thortveitite-type In2Ge2O7 (C2/m), -2.4% biaxial strain in the (100) plane / DFT-LDA / elastic strain energy: 7.740 meV per atom / direction-averaged in-plane stress σip (positive for tension): -3.871 GPa
trirutile MgBi2O6, +2% (001) biaxial strain, out-of-plane dimension fixed / MACE-MPA-0 (machine-learned potential) / elastic strain energy: 7.316 meV per atom / direction-averaged in-plane stress σip (positive for tension): 4.130 GPa
Ir1 La4 O7 (C2/m), [010] axis strained uniaxially by -3% / SevenNet-0 (machine-learned potential) / elastic strain energy: 6.499 meV per atom / uniaxial stress (+ tensile, − compressive): -4.532 GPa
Ca2 Mo1 O5 (C2), -2.25% (001) biaxial strain, out-of-plane dimension fixed / r2SCAN meta-GGA / elastic strain energy: 8.983 meV per atom / direction-averaged in-plane stress σip (positive for tension): -3.995 GPa